Simulation summary

Sc4SiN3 in P63/mmc, hexagonal
functional: r²SCAN
interband ε2 (3 eV): 6.3
interband ε2 (5 eV): 6.0

In6SnTe10 in C2, monoclinic
functional: r²SCAN+rVV10
hole mass (along b): 0.92 m_e
hole mass (at 7° from the normal to the ab plane): 1.1 m_e
hole mass (at 7° from a): 2.5 m_e

La4GeP2Se in P2/m, monoclinic
functional: r²SCAN+rVV10
nearest neighbours (La–P): 3.00 Å
nearest neighbours (La–Ge): 3.07 Å
nearest neighbours (La–Se): 3.09 Å

NiPt6Cu2 in Fmmm, orthorhombic
functional: r²SCAN
electrons per atom (filled shells, Ni 3d): 8.6
band centre from the Fermi level (filled shells, Ni 3d): -2.28 eV
electrons per atom (filled shells, Pt 5d): 9.0
band centre from the Fermi level (filled shells, Pt 5d): -3.27 eV
electrons per atom (filled shells, Cu 3d): 9.7
band centre from the Fermi level (filled shells, Cu 3d): -2.46 eV

BaCa2Al in P4mm
functional: r²SCAN
remark: metallic, and in good metals electrons carry most of the heat
bulk over shear modulus: 1.71
longitudinal sound speed: 3.69 km/s
transverse sound speed: 2.11 km/s
mean sound speed: 2.35 km/s
Debye temperature: 206 K
minimum lattice thermal conductivity: 0.38 W/(m K)

C12H14O10 in P-1, triclinic
functional: r²SCAN+rVV10
distance to the next valence band: 0.15 eV

zeta-Nb2O5
functional: r²SCAN
gap slope with pressure: 27.4 meV/GPa
theoretical gap slope with log volume: -3.04 eV
theoretical least direct gap slope with log volume: -2.27 eV
hydrostatic bulk modulus: 111 GPa

ZrPd5Pt2 in Pbam, orthorhombic
functional: r²SCAN
field gradient Vzz (Zr): 3.68 ×10²¹ V/m²
field gradient's asymmetry (Zr): 0.00
quadrupole coupling size (Zr): 15.7 MHz
highest NQR line (Zr): 4.70 MHz

PbMoCl6 in C2/c
functional: r²SCAN+U+rVV10
largest spin moment within a sphere: 1.43 μB
mean spin splitting in the top 1 eV of filled states: 0.042 eV
mean spin splitting in the bottom 1 eV of empty states: 0.023 eV
best other order less best altermagnet: 0.5 meV per magnetic atom

Cs2TlYCl6 in P21/c, monoclinic
functional: r²SCAN+rVV10
electrons per atom (filled shells, Cs 5p): 6.0
band centre from the valence band top (filled shells, Cs 5p): -6.58 eV
electrons per atom (filled shells, Tl 6s): 1.9
band centre from the valence band top (filled shells, Tl 6s): -2.75 eV
electrons per atom (filled shells, Tl 6p): 0.8
electrons per atom (filled shells, Y 4d): 1.6

NiPt3Zn in C2/m, monoclinic
functional: r²SCAN
states at the Fermi level per eV per atom of its element (Ni 3d): 1.10
states at the Fermi level per eV per atom of its element (Pt 5d): 0.64
states at the Fermi level per eV per atom of its element (Zn 3d): 0.012

Ba2Pd2SbAs in P-6m2
functional: r²SCAN+rVV10
colour CIELAB (L*): 73
colour CIELAB (a*): -4
colour CIELAB (b*): 9
colour CIELAB (C*): 10